Computed values

tetragonal Ti-Nb-Rh-Au compound TiNbRhAu in P4mm by r²SCAN -> DOS at EF with SOC 1.00 per eV per atom
trigonal Ta-W-Mo compound Ta₄W₂Mo₃ in P3̄m1 by r²SCAN -> DOS at EF with SOC 0.51 per eV per atom
rhombohedral Ba-Pd-Pt-In compound BaPdPt₂In₄ in R3̄m by r²SCAN -> DOS at EF with SOC 0.33 per eV per atom
tetragonal Ti-Ir-Cu compound Ti₆IrCu in I4/mmm by r²SCAN -> DOS at EF with SOC 0.98 per eV per atom, SOC-corrected cohesive energy 5.08 eV atom⁻¹
Cu2Ag2AuZn2 in C2/m by r²SCAN -> DOS at EF with SOC 0.24 per eV per atom
hexagonal U-Cu-Sn compound UCu₅Sn in P6₃/mmc by r²SCAN -> DOS at EF with SOC 0.41 per eV per atom
cubic Ta-W compound Ta₃W₅ in Im3̄m by r²SCAN -> DOS at EF with SOC 0.44 per eV per atom, SOC-corrected cohesive energy 7.67 eV atom⁻¹
hexagonal Mg-Pt-Sn compound Mg₂PtSn in P6₃/mmc by r²SCAN -> DOS at EF with SOC 0.17 per eV per atom
tetragonal Ta-Co-Al compound TaCo₄Al₅ in P4/mmm by r²SCAN -> DOS at EF with SOC 0.31 per eV per atom, SOC-corrected cohesive energy 4.88 eV atom⁻¹
orthorhombic Mg-Rh-Au compound Mg₅RhAu₆ in Immm by r²SCAN -> DOS at EF with SOC 0.34 per eV per atom
monoclinic iron titanium telluride Fe₂TiTe₃ in P2₁/m by r2SCAN+rVV10 -> DOS at EF with SOC 0.22 per eV per atom
tetragonal La-Au-Sn compound La₅Au₂Sn in I4/mcm by r²SCAN -> DOS at EF with SOC 0.86 per eV per atom
tetragonal Li-Rh-Sn compound LiRhSn₄ in I4/mcm by r²SCAN -> DOS at EF with SOC 0.21 per eV per atom
Ti3PdPtIn3 in P-6 by r²SCAN -> DOS at EF with SOC 0.39 per eV per atom
hexagonal hafnium chromium antimonide Hf₆CrSb₂ in P6̄2m by r²SCAN -> DOS at EF with SOC 0.55 per eV per atom
orthorhombic Ca-Sn compound Ca₅Sn₂ in Cccm by r²SCAN -> DOS at EF with SOC 0.18 per eV per atom